Computed values

monoclinic (P21/c) ZrO2 with Sn on 6.25% of the cation sites, clamped to the polar phase's (001) plane at 0% biaxial strain, in its own lowest orientation, one quasi-random Zr30Sn2O64 cell; LDA (remark: not checked against measurements); short lattice constant of the pseudocubic cell: 5.014 Å; pseudocubic lattice parameter bpc, with apc ≤ bpc ≤ cpc: 5.217 Å; long-axis lattice parameter of the pseudocubic cell: 5.233 Å
antipolar orthorhombic (Pbca) HfO2 with Ca on 6.25% of the cation sites and compensating vacancies on 3.12% of the O sites, clamped to the polar phase's (111) plane at +2% biaxial strain, in its own lowest orientation, one quasi-random Hf30Ca2O62 cell; r2SCAN+rVV10 (remark: not checked against measurements); short lattice constant of the pseudocubic cell: 5.046 Å; pseudocubic lattice parameter bpc, with apc ≤ bpc ≤ cpc: 5.124 Å; long-axis lattice parameter of the pseudocubic cell: 5.278 Å
Hf0.5Zr0.5O2 + 3.12 at.% Ba (cation basis), orthorhombic Pbca, antipolar, with 1.56% of O sites empty to balance the dopant charge, on a (111) polar-phase template at +2% epitaxial strain, in its own energetically favored orientation, one Zr16Hf15BaO63 quasirandom configuration; PBEsol (remark: not checked against measurements); short lattice constant of the pseudocubic cell: 5.074 Å; pseudocubic lattice parameter bpc, with apc ≤ bpc ≤ cpc: 5.128 Å; long-axis lattice parameter of the pseudocubic cell: 5.301 Å